r²SCAN molecular dynamics predicts that the recoil ejection of Mo from the surface of surface obtained by adding 2.5 S atoms per nm² to bare Mo(100) (0 K, 0.79 nm² cell, Mo kicked outward along the normal, 9 Mo-Mo and 1 Mo-S bonds to the surface, 0.98 Å below the topmost atom) (remark: not checked against measurements) has an outward kinetic energy left to the Mo once it has escaped (estimated after a recoil of 7.046 eV) of 0.24 eV and an outward kinetic energy left to the Mo once it has escaped (estimated after a recoil of 9.502 eV) of 2.76 eV.